Within RPBE//r2SCAN+rVV10, the etch step (*N)2Si(OH)2 + H2O(g) → (*N)Si(OH)3 + *NH (H2O breaking the Si-N back bond; once the site has reacted with 1 H2O; the site also has a dative bond to *NH2) on beta-Si3N4 (0001) surface bearing 6.0 NH2 and 6.0 NH per nm² (in-plane supercell area: 1.50 nm2) (remark: not checked against measurements; other bonds change too) is found to have an energy change from the separated reactants to the product of -1.25 eV and a ΔE (separated reactants → product, best site) of -1.48 eV.
Within RPBE//rev-vdW-DF2, CH2CH* + O* -> CH2C* + OH* on Cu (111) (remark: not checked against measurements) is found to have a reaction energy at infinite separation of the adsorbed species of -0.24 eV.
Within optB88-vdW//rev-vdW-DF2, SiHI2_ads → SiI2_ads + H_ads on silicon-terminated tetragonal WSi2(112) (remark: not checked against measurements; a pose with a barely broken bond is lower) is found to have a reaction energy at infinite separation of the adsorbed species of -0.34 eV.
Within rev-vdW-DF2 on r2SCAN+rVV10 geometries, the reaction Si-N + HF → Si-F + H-N of one molecule with one Si-N bond in silicon-rich amorphous SiN:H containing 13 at.% hydrogen (modeled as Si52N56H16) (for one 1.85 Å Si–N bond chosen for its low-energy transition state, attacked Si coordinated by 4 N, leaving N by 3 Si, Si–N–Si angles 110° and 131° to that bond) (remark: the same calculation in r2SCAN+rVV10 missed its lab check on reaction energies; the glass is a bond-switching model; the molecule splits at another bond first) is found to have a ΔEr with respect to the isolated gas molecule and the empty glass host (exothermic if < 0) of -1.29 eV.
the loss of one H atom from adsorbed CCH2CHC to the Ru(0001) surface, leaving CCHCHC* and H* was studied in RPBE//rev-vdW-DF2 (remark: not checked against measurements), where its reaction energy at infinite separation of the adsorbed species equals -0.29 eV.
Within r2SCAN on r2SCAN+rVV10 geometries, the reaction Ga-O + H2O → Ga-OH + H-O of one molecule with one Ga-O bond in non-crystalline Ga2O3 (at a typical 1.82 Å bond making Ga–O–Ga angles of 119° and 133°, target Ga bonded to 4 O, leaving O to 3 Ga) (remark: the same calculation in r2SCAN+rVV10 missed its lab check on reaction energies; a learned potential made the glass; other bonds change too; the search is unsure in glasses with a metal; the attacked bond doesn't fully break) is found to have a ΔEr with respect to the isolated gas molecule and the empty glass host (exothermic if < 0) of -0.06 eV.
Within r2SCAN+rVV10//rev-vdW-DF2, the elementary step cyclo[CCHCHCHCHCH]* → cyclo[CCCHCHCHCH]* + H* on the Mo(321) surface (remark: not checked against measurements) is found to have a reaction energy at infinite separation of the adsorbed species of -0.66 eV.
breakdown of Ni(PF3)3 already adsorbed on Al/Ni-terminated NiAl(110) into Ni(PF3)2* and PF3* was studied in r2SCAN+rVV10//rev-vdW-DF2 (remark: this method puts whole depositions too far uphill), where its reaction energy at infinite separation of the adsorbed species equals -0.39 eV.
hydrogenation of the surface acac ligand to Hacac* by HCOOH*, leaving HCOO*, on Co(0001) (Hacac: acetylacetone (enol), acac: acetylacetonate) was studied in optB88-vdW//rev-vdW-DF2 (remark: not checked against measurements), where its reaction energy at infinite separation of the adsorbed species equals -0.19 eV.
the dissociation of adsorbed SiHF3 into adsorbed SiF3 and H on Mo/Si-terminated tetragonal MoSi2(110) was studied in RPBE//rev-vdW-DF2 (remark: not checked against measurements), where its reaction energy at infinite separation of the adsorbed species equals -0.11 eV.
The reaction [C8H17S]* + Mo(CO)6 → [C8H17S]Mo(CO)5* + CO at a full inhibitor layer of 1-octanethiol (bound by OctSH + OH* → C8H17S* + H2O; 4.5 per nm²), less one molecule per cell, on amorphous Al2O3 with 7.2 OH per nm² (1.11 nm² cell) was studied in HSE06-D3(BJ)//r2SCAN+rVV10 (remark: not checked against measurements; one patch of a glass that a learned potential made; the slab has a lower form), where its reaction energy with the products still adsorbed, referenced to the separated reactants equals 0.69 eV and its reaction energy between isolated reactants and isolated products equals 0.84 eV.
The reaction [C2H4O]H* + MoO2Cl2 → [C2H4O]MoO2Cl* + HCl at a full inhibitor layer of ethanol (bound by EtOH → C2H5O* + ½ H2; 4.2 per nm²) on pristine Pt(111) (1.67 nm² periodic slab model) was studied in r2SCAN+rVV10 (remark: not checked against measurements; the reference layer relaxed to a lower form), where its reaction energy with the products still adsorbed, referenced to the separated reactants equals -0.40 eV.